First-principles data

| formula | symmetry | method | result |
|---|---|---|---|
| Na4SrCl6 | Cmcm | r2SCAN | conduction-band effective mass along a 0.42 m₀; c-axis electron effective mass 0.57 m₀; electron effective mass me* along the b direction 0.59 m₀ |
| K2Nd2IrO7 | R-3c | r2SCAN | effective mass of conduction electrons within the a–b plane 3.7 m₀; c-axis electron effective mass 24 m₀ |
| Dy2 Na3 S6 Sm1 | C2/m, monoclinic | r2SCAN | conduction-band effective mass along a 0.49 m₀; electron effective mass me* along the b direction 0.49 m₀; me* (⊥ ab) 0.71 m₀ |
| MgMo2O2(PO4)2 | P1 | r2SCAN+U | electron effective mass along [011] 0.54 m₀ |
| Hf1 O5 Y2 | P2_1/c, monoclinic | r2SCAN | electron effective mass me* along the b direction 1.5 m₀; electron effective mass at 10° from the c axis 1.8 m₀; electron mass in a direction 10° away from the perpendicular to the b–c plane 6.0 m₀ |
| B1 Cr1 F5 | C2/c, monoclinic | r2SCAN+U | c-axis electron effective mass 2.4 m₀; electron effective mass me* along the b direction 14 m₀; conduction-band effective mass along the bc-plane normal 18 m₀ |
| ErPtF7 | P21/c | r2SCAN | electron m* at 13° relative to the a–b plane normal 2.5 m₀; electron effective mass along a direction 13° from [100] 7.7 m₀; electron effective mass me* along the b direction 9.1 m₀ |
| Ca4 Mg1 Ni3 O24 Si8 | C2, monoclinic | r2SCAN+U | electron effective mass me* along the b direction 31 m₀ |
| C20H40N4P2 | P-1 | r2SCAN+rVV10 | effective mass mn* for electrons 21° away from [1−11] 2.7 m₀; effective mass mn* for electrons 32° away from [10−1] 6.1 m₀; effective mass mn* for electrons 4° away from [111] 10 m₀ |
| As1 Br1 Hg1 | P2_1/m, monoclinic | r2SCAN+rVV10 | electron m* at 13° relative to the a–b plane normal 0.26 m₀; electron effective mass me* along the b direction 0.27 m₀; electron effective mass along a direction 13° from [100] 0.52 m₀ |
| I6 Mn1 Pb2 | P-31m, trigonal | r2SCAN+U+rVV10 | effective mass of conduction electrons within the a–b plane 0.34 m₀; c-axis electron effective mass 1.9 m₀ |
| C15H15Cl5Cu5N3S3 | Cm | r2SCAN+rVV10 | electron effective mass me* along the b direction 1.9 m₀; electron effective mass along a direction 7° from [100] 3.4 m₀; electron m* at 7° relative to the a–b plane normal 18 m₀ |